Simulation summary

At the DFT (r2SCAN) level, NV₈ in P4₂/mnm (structure optimized with r2SCAN) shows a v_F (Fermi-surface average) of 2.80 ×10⁵ m/s.